Computed values

At the r2SCAN+rVV10 level, an unsupported (110) nanosheet comprising 8 cationic layers of orthorhombic Pca21-HfO2 (polar c axis, -1.5% in-plane biaxial strain, unpassivated) (remark: not checked against measurements; the k-mesh can miss a band edge) shows a VBM depth below the mean vacuum level of the two faces of 5.69 eV, a χ (mean of both faces) of 1.56 eV and a computed electronic band gap (counting any surface states) of 4.12 eV.

According to one-shot HSE06 on r2SCAN+rVV10 orbitals and geometries, an unsupported (010) nanosheet comprising 6 cationic layers of orthorhombic Pca21-ZrO2 ([001] polar axis, added O coverage of 1 per 27 Å² on each face, bound as peroxide) (remark: this method missed its lab check; the k-mesh can miss a band edge) has an ionisation potential from the bulk valence band maximum averaged over the two faces of 8.43 eV.